Simulation summary

[the study of adsorption in BEEF-vdW (on RPBE's structures)] trigonal Ir2Cu in P-3m1, (0001) face: BEEF-vdW error estimate for E_ads(O) = 0.23 eV, BEEF-vdW ensemble standard deviation of the CO adsorption energy = 0.12 eV, σ_BEEF-vdW(ΔE_ads(O) − ΔE_ads(CO)) = 0.26 eV
[the study of adsorption in BEEF-vdW (on RPBE's structures)] Mn2Ga5 in P4/mbm, (100) surface: BEEF-vdW error estimate for E_ads(O) = 0.32 eV, BEEF-vdW error estimate for E_ads(N) = 0.32 eV, BEEF-vdW ensemble uncertainty in the adsorption energy difference between N and O = 0.22 eV